crystal & space group & case & lab value & functional & remark & result \\
\hline
ordered Sn$_{0.5}$Ge$_{0.5}$S & - & aluminum substitutional on tin (Al$_{Sn}$) in a sheet, dopant: Al, 25% & - & DFT (LDA) & doubtful & conduction band minimum below the vacuum level 4.48 eV \\
face-centered tetragonal indium metal(001) surface & - & t$_{film}$ = 6.5 Å & bulk In (I4/mmm): band gap 0 eV (a metal, no gap) & PBE+D3(BJ) & - & calculated band gap E$_g$ 0.00 eV \\
Mg2NiZnSn2 & R3m & (11-20) surface, 6.5 Å film & - & DFT (LDA) & - & density of states within about 0.2 eV of the Fermi energy 0.475 states/eV per atom \\
HfS$_2$ (hafnium disulphide) & P6$_3$/mmc & two-dimensional structure, number of layers: 1 & - & PBE+D3(BJ) & - & formation enthalpy -1.40 eV/atom \\
Be2YN2Br & P-6m2 & Se substituting for Br, 1 in 4 & - & LAK & doubtful: the average over energy may be far from the value at the Fermi level itself, and can even change the other way & density of states within about 0.4 eV of the Fermi energy 0.236 states/eV per atom \\
SnTiS$_3$Se & P3m1 & arsenic substitutional on selenium (As$_{Se}$), 1-in-4 replacement & - & PET-OMat-S+D3(BJ) (machine-learned potential) & - & substitution energy E$_{sub}$ 1.70 eV \\
InBi$_2$SbTe$_6$ & Pm & two-dimensional structure, number of layers: 1 & - & r2SCAN+D3(BJ) & - & energy of cleavage 0.32 J/m2 \\
Li$_3$Bi (trilithium bismuthide) & P6$_3$/mmc & neutral lithium-site vacancy (V$_{Li}$) (11-fold site), Li-rich case, periodic cell with 24 atoms & - & DFT-PBEsol & - & defect formation energy 1.45 eV \\
Bi2Te3 & R-3m & sheet, 1 layer & - & vdW-DF-C09 & - & formation enthalpy -0.14 eV/atom \\
LuYLa$_2$O$_6$ & Cm & - & - & DFT-PBE & - & formation enthalpy -3.48 eV/atom \\
Ni$_4$CoSi$_{10}$ & C2/m & - & - & DFT-PBE & - & lattice parameter a 12.72 Å; b lattice parameter 3.839 Å; length of lattice vector c 9.366 Å; ρ 4.807 g/cm3; average nearest-neighbor distance 2.330 Å; conventional-cell β 119.7 ° \\
Al$_3$CuNiPt(110) surface & P4mm & t$_{film}$ = 6.3 Å & - & DFT-PBEsol & - & density of states within about 0.2 eV of the Fermi energy 0.389 states/eV per atom \\
skutterudite iridium triantimonide & - & lead substitutional on antimony (Pb$_{Sb}$), 1-in-24 replacement & - & r2SCAN+rVV10 & doubtful & cell spin magnetic moment 0.081 Bohr magnetons; maximum local spin moment 0.008 Bohr magnetons \\
GaIn$_5$N$_6$ & P31m & - & - & DFT-PBEsol & - & average volume per atom 14.7 Å^3/atom \\
Co$_2$Rh(010) surface & Immm & t$_{film}$ = 5.4 Å & - & DFT-PBE & - & net spin moment 1.56 μB/atom \\
NiIrGe$_2$ & P2$_1$/m & - & - & DFT-PBEsol & - & density of states within about 0.2 eV of the Fermi energy 0.274 states/eV per atom \\
rhombohedral germanium monotelluride(11$\bar{2}$0) surface & - & t$_{film}$ = 10.6 Å & bulk GeTe (R3m): optical gap 0.8 eV (crystalline, approximate absorption edge, probably Burstein-shifted above the true gap) & DFT-PBE & - & calculated band gap E$_g$ 0.64 eV \\
marcasite FeTe2 & Pnnm & (001) surface, 7.7 Å film & - & SevenNet-0 (machine-learned potential) & - & surface formation energy 0.86 J/m2 \\
MgCd4Te5 & I-4m2 & Sb substituting for Te (site 2 of 3), 10% Sb & - & DFT-PBEsol & doubtful & cell spin magnetic moment 0.333 Bohr magnetons; maximum local spin moment 0.072 Bohr magnetons \\
Ag2ZnSnS4 & Pmn21 & Sb substituting for S (site 1 of 3), 1 in 16 & - & DFT-PBEsol & - & cell spin magnetic moment 1 Bohr magnetons; maximum local spin moment 0.157 Bohr magnetons \\
pyrite-type rhodium ditelluride & - & neutral rhodium-site vacancy (V$_{Rh}$), 24-atom simulation cell & - & DFT-r2SCAN & - & density of states within about 0.4 eV of the Fermi energy 0.506 states/eV per atom \\
Sr$_2$OS(11$\bar{2}$0) surface & R$\bar{3}$m & t$_{film}$ = 5.9 Å & - & DFT-PBEsol & - & average nearest-neighbor distance 2.561 Å; slab thickness d between the centres of the outermost atoms 4.494 Å; shortest interatomic distance 2.374 Å \\
Ge3Si & P63mc & Ga substituting for Ge (next to 4 Ge), 1 in 24 & - & DFT-PBEsol & - & lattice parameter a 3.947 Å; length of lattice vector c 13.01 Å; mean distance between the dopant and its 4 nearest neighbours 2.416 Å; change in average atomic volume -0.101 % \\
Al$_4$ZnPd(100) surface & I422 & t$_{film}$ = 9.3 Å & - & DFT-r2SCAN & doubtful: it includes the strain energy of another functional's geometry & surface formation energy 1.06 J/m2 \\
MoSi2-type Al$_2$Fe & I4/mmm & neutral oxygen interstitial (O$_{i}$), 27-atom simulation cell & - & DFT-PBEsol & - & calculated E$_{LUMO}$ − E$_{HOMO}$ 0.000 eV \\
Y6ScAlN8 & C2/m & - & - & DFT-PBEsol & - & lattice parameter a 21.84 Å; b lattice parameter 3.340 Å; length of lattice vector c 5.816 Å; conventional-cell β 95.44 ° \\
Sn$_2$GeSSe$_5$ & P1 & neutral copper interstitial (Cu$_{i}$), vs. pure elements, 36 atoms/cell & - & PBEsol+D3(BJ) & doubtful: it includes the strain energy of another functional's geometry & defect formation energy -0.27 eV \\
NiH (nickel monohydride) & Fm$\bar{3}$m & neutral hydrogen-site vacancy (V$_{H}$), H-rich case, periodic cell with 32 atoms & - & DFT-PBE & doubtful: it includes the strain energy of another functional's geometry & defect formation energy 0.03 eV \\
CuBe$_3$ & C2/m & - & - & DFT (LDA) & - & formation enthalpy -0.07 eV/atom \\
HfSnO4 & Cm & neutral O vacancy (site 2 of 8), 36-atom cell & - & HSE06@PBE & - & calculated max. energy gap near E$_F$ 3.625 eV; calculated E$_{LUMO}$ − E$_{HOMO}$ 0.711 eV \\
Co$_2$PBr(11$\bar{2}$0) surface & P$\bar{6}$m2 & t$_{film}$ = 8.1 Å & - & DFT-PBE & - & surface formation energy 0.49 J/m2 \\
MoSTe & P6$_3$mc & two-dimensional structure, number of layers: 1 & - & PBE+D3(BJ) & - & formation enthalpy -0.46 eV/atom \\